triclinic zirconium zinc oxide Zr4Zn2O [#2]
functional: LDA (VWN)
density of states within about 0.4 eV of the Fermi level: 0.831 states/eV per atom

Mg2Cu3Zn [P63/mmc], Au substituting for Zn, 1 in 6
functional: GAM
remark: doubtful: it includes the strain energy of another functional's geometry
substitution energy: 0.19 eV

chalcopyrite AgAlS2 [I-42d], Na substituting for Al, 1 in 8
functional: r2SCAN
lattice constant a: 5.707 Å
lattice constant c: 10.66 Å
mean distance from the doped site to its 4 nearest neighbours: 2.611 Å
change in volume per atom: 2.262 %

In2Bi2SSeTe4 [Cm]
functional: r2SCAN
hole mass (harmonic mean over directions): 0.478 m_e

trigonal Mo-Ru-Co compound Mo2Ru3Co2 [#156], Ni-for-Co substitution (Ni_Co) (site 4 of 4), 25% Ni-doped
functional: PBEsol
density of states within about 0.4 eV of the Fermi level: 1.078 states/eV per atom
spin polarisation near the Fermi level: -9.70 %
net spin moment of the cell: 3.537 μB
largest spin moment on one atom: 1.625 μB

trigonal ordered In1.5Al2.5N3P [#156]
functional: r²SCAN+D3(BJ)
density of states within about 0.4 eV of the Fermi level: 0.052 states/eV per atom

tetragonal Cr-Ga-Al compound CrGaAl2 [#139], Co-for-Cr substitution (Co_Cr), 1 out of 8
functional: PBEsol+DMFT
largest lasting moment of a d shell in the paramagnet: 1.926 μB
largest instantaneous moment of a d shell: 2.616 μB

CoNiInSb [P21], (100) surface, 14.6 Å film
functional: WC
density of states within about 0.2 eV of the Fermi level: 0.719 states/eV per atom

tetragonal cadmium ferrite [#141], neutral Cd vacancy (V_Cd), 28 atoms/cell
functional: BLYP
net spin moment of the cell: 0.004 μB
largest spin moment on one atom: 3.553 μB

VTc [Pm-3m], (110) surface, 8.5 Å film
functional: PBEsol
surface energy: 3.30 J/m2

TiRh3 [Pm-3m]
functional: HISS
density of states within about 0.4 eV of the Fermi level: 0.510 states/eV per atom

Ag2Al [P4/nmm], (001) surface, 12.0 Å film
functional: PBEsol
surface energy: 1.32 J/m2

tetragonal titanium trialuminide [#139], Pt-for-Al substitution (Pt_Al) (site 4 of 5), 8.33% Pt-doped
functional: HISS
density of states within about 0.4 eV of the Fermi level: 0.351 states/eV per atom

monoclinic VTe2 [C2/m], sheet, 2 layers
functional: rVV10
remark: doubtful
cleavage energy: 0.57 J/m2

tetragonal ordered BiOBr0.5I0.5 [#99]
functional: LDA
theoretical smallest direct gap: 1.809 eV

(11-20) hexagonal Fe-Co compound FeCo7 surface [#187], 4.9 Å thick layer
functional: r2SCAN
work function: 4.46 eV